Simulation summary

| Crystal | Symmetry | Functional | Remark | Highest optical phonon frequency at Γ [1/cm] |
|---|---|---|---|---|
| Cu3Al | Imm2 | PBEsol | without LO-TO splitting | 317 |